DFT results

Ni(Me-amd)2 adsorbed on Al/Ni-terminated NiAl(110) precovered with 7.3 CH3 per nm² (1.64 nm² cell, Me-amd: N,N'-dimethylacetamidinate) was studied in rev-vdW-DF2 (remark: the surface itself rearranges; a bond is so stretched that an adsorbate may be little more than its pieces; the layer rearranges into a higher form than its reference, and a lower one may exist), where its shortest bond from adsorbate Ni to surface Al equals 2.34 Å, its shortest bond from adsorbate Ni to surface Ni equals 2.34 Å, its shortest bond from adsorbate N to surface Al equals 2.01 Å, its longest C-N bond length within the adsorbate equals 1.47 Å, its longest C-C bond length within the adsorbate equals 1.52 Å and its Ni-N bond length within the adsorbate equals 1.90 Å.